SnP (space group P3̄m1, trigonal) / PBEsol / ρ: 5.041 g/cm^3 / ⟨d_NN⟩: 2.419 Å / lattice parameter a: 4.100 Å / c: 6.775 Å / shortest Sn nearest-neighbor distance: 2.653 Å; vs expt.: a = 4.392, c = 6.04 Å (hexagonal); SnP (GeP type, tetragonal, I4mm): density 5.68 g/cm³ (high-pressure phase quenched to ambient, powder X-ray diffraction)